{"compound": "Ta(110) (clean surface)", "system": "surface Ta atom (bonded to 10 Ta, and to N of the adsorbate; 0.1 Å above the adsorbate-free surface's top heavy atom; one of 2 alike) beside the adsorbed product of the step N2H4 → NHNH2* + H* (N2H4 dissociates at a bond to H), coverage = 0.81/nm2", "method": "PBEsol ΔSCF on r2SCAN+rVV10 geometries", "remark": "the product may have lower forms", "core-level Ta 4f7/2 binding energy (from the Fermi level, calibrated to one measured line) [eV]": 21.98, "core-level Ta 4f7/2 binding-energy shift (relative to the substrate's own line) [eV]": 0.42}